Compound & Space group & System & Theory & Remark & Result \\
\hline
copper (Cu) & Fm-3m & isolated 0.72 nm thick (100) slab, 4 atomic planes, ordered array of 7.8 Cl adatoms per nm² on the upper surface & DFT-r2SCAN & - & adsorbate height h_Cl measured from the film's topmost atom 1.66 angstrom; shortest Cl–Cu adsorbate–substrate distance 2.44 angstrom \\
molybdenum phosphide (MoP) & P-6m2 & isolated 1.12 nm thick (10-10) slab, asymmetric slab of 8 atomic layers, ordered Cl adlayer (9.7 atoms/nm²) on the P-terminated top surface & DFT-r2SCAN & - & adsorbate height h_Cl measured from the film's topmost atom 2.04 angstrom; shortest Cl–P adsorbate–substrate distance 2.04 angstrom \\
iridium (Ir) & Fm-3m & isolated 0.68 nm thick (110) slab, 5 atomic planes, ordered array of 9.5 Cl adatoms per nm² on the upper surface & DFT-r2SCAN & magnetic here, unlike the bulk, perhaps spuriously & adsorbate height h_Cl measured from the film's topmost atom 2.25 angstrom; shortest Cl–Ir adsorbate–substrate distance 2.25 angstrom; shortest distance from adsorbed Cl to Cl 2.72 Å \\
cobalt disilicide (CoSi2) & Fm-3m & isolated 1.24 nm thick (100) slab, 9 atomic layers thick, Si-terminated top and bottom, top side covered with 7.1 ordered Cl adatoms per nm² & DFT-r2SCAN & - & adsorbate height h_Cl measured from the film's topmost atom 2.04 angstrom; shortest Cl–Si adsorbate–substrate distance 2.09 angstrom \\
titanium disilicide (TiSi2) & Fddd & isolated 0.62 nm thick (010) slab, a < b < c setting, 9 layers of atoms, top and bottom cleaved 0.72 Å beyond the next Ti layer to expose Si, top covered with an ordered array of 4.9 Cl adatoms per nm² & DFT-r2SCAN & - & adsorbate height h_Cl measured from the film's topmost atom 1.57 angstrom; shortest Cl–Ti adsorbate–substrate distance 2.35 angstrom; shortest Cl–Si adsorbate–substrate distance 2.52 angstrom \\
molybdenum disilicide (MoSi2) & I4/mmm & isolated 0.59 nm thick (101) slab, 6-atomic-layer slab, Si-terminated on both sides, unrelaxed spacing of 0.99 Å to the subsurface Mo layer, ordered Cl adlayer of 7.4 atoms/nm² on the top surface & DFT-r2SCAN & - & adsorbate height h_Cl measured from the film's topmost atom 1.62 angstrom; shortest Cl–Si adsorbate–substrate distance 2.14 angstrom; shortest Cl–Mo adsorbate–substrate distance 2.61 angstrom \\
scandium trialuminide (Al3Sc) & Pm-3m & isolated 1.18 nm thick (111) slab, 5 atomic planes, ordered array of 3.5 Cl adatoms per nm² on the upper surface & DFT-r2SCAN & - & adsorbate height h_Cl measured from the film's topmost atom 1.90 angstrom; shortest Cl–Al adsorbate–substrate distance 2.35 angstrom; shortest Cl–Sc adsorbate–substrate distance 2.55 angstrom \\
molybdenum (Mo) & Im-3m & isolated 1.1 nm thick (100) slab, 7 atomic planes, ordered array of 10.1 Cl adatoms per nm² on the upper surface & DFT-r2SCAN & - & adsorbate height h_Cl measured from the film's topmost atom 1.85 angstrom; shortest Cl–Mo adsorbate–substrate distance 2.43 angstrom \\